Calculated properties

compound	symmetry	case	method	theoretical bandgap energy [eV]
RhNiAl₂	Fm3̄m, no. 225	-	PBEsol+DMFT	0.00
Sb3Se2	R-3m	-1.2% biaxial strain in the (0001) plane	DFT-HSE06	0.00
Tl₂H₂I₃Br	Fmm2, no. 42	(001) in-plane biaxial strain of -0.5%	HISS	2.91
Mg₃Zn₂Ag₃	P6̄2m, no. 189	-	AM05	0.00
Ag5Sn	R32	+3.6% biaxial strain in the (10-10) plane, other dimensions held	HSE12s	0.00
Hf₂ZrTi₃N₆	C2/m, no. 12	-	HSE03+SOC	0.00
TaNbVN₃	P6̄, no. 174	-	DFT-r2SCAN	0.00
SO₂	P2₁, no. 4	pressurized to 1.5 GPa	DD-r2SCANH	6.39